Calculated properties

## CsNaNpI6 [P-31c, No. 163], 237Np Mössbauer spectroscopy
r2SCAN results
Np Mössbauer isomer shift with respect to NpAl2: 2 mm/s

## Rb3PaNp2Se6 [C2/m], 237Np Mössbauer spectrum
r2SCAN+rVV10 results
Np Mössbauer isomer shift with respect to NpAl2: 24 mm/s

## Rb3U2NpSe6 [C2/m, No. 12], 237Np Mössbauer spectroscopy
r2SCAN+rVV10 results
Np Mössbauer isomer shift with respect to NpAl2: 26 mm/s

## NaNpSnBr6 [P-31c, No. 163], 237Np Mössbauer spectroscopy
r2SCAN results
Np Mössbauer isomer shift with respect to NpAl2: 29 mm/s

## CsNpWO6 [Imma, No. 74], 237Np Mössbauer spectroscopy
r2SCAN results
Np Mössbauer isomer shift with respect to NpAl2: -39 mm/s

## Rb4UNp3S8 [R-3m, No. 166], 237Np Mössbauer spectroscopy
r2SCAN+rVV10 results
Np Mössbauer isomer shift with respect to NpAl2: 23 mm/s

## TlNpVO6 [C2, No. 5], 237Np Mössbauer spectroscopy
r2SCAN results
Np Mössbauer isomer shift with respect to NpAl2: -46 mm/s

## Li6NpO6 [R-3m, No. 166], 237Np Mössbauer spectroscopy
r2SCAN results
Np Mössbauer isomer shift with respect to NpAl2: -63 mm/s

## Ba2GdNpO6 [Fm-3m, No. 225], 237Np Mössbauer spectroscopy
r2SCAN results
Np Mössbauer isomer shift with respect to NpAl2: -41 mm/s

## Cs2BaNpF8 [I-4m2, No. 119], 237Np Mössbauer spectroscopy
r2SCAN results
Np Mössbauer isomer shift with respect to NpAl2: -4 mm/s

## Rb2NpSbTe4 [P2/m, No. 10], 237Np Mössbauer spectroscopy
r2SCAN+rVV10 results
Np Mössbauer isomer shift with respect to NpAl2: 23 mm/s

## NpCr2Si2 [I4/mmm, No. 139], 237Np Mössbauer spectroscopy
r2SCAN results
Np Mössbauer isomer shift with respect to NpAl2: 4 mm/s

## DyNpPo4 [Imm2], 237Np Mössbauer spectrum
r2SCAN+rVV10 results
Np Mössbauer isomer shift with respect to NpAl2: 20 mm/s

## RbTl2NpCl8 [P2/m, No. 10], 237Np Mössbauer spectroscopy
r2SCAN+rVV10 results
Np Mössbauer isomer shift with respect to NpAl2: -7 mm/s

## Ba3Y2NpO9 [Immm, No. 71], 237Np Mössbauer spectroscopy
r2SCAN results
Np Mössbauer isomer shift with respect to NpAl2: -64 mm/s

## Ac3NpP2N8 [P-3m1, No. 164], 237Np Mössbauer spectroscopy
r2SCAN results
Np Mössbauer isomer shift with respect to NpAl2: -33 mm/s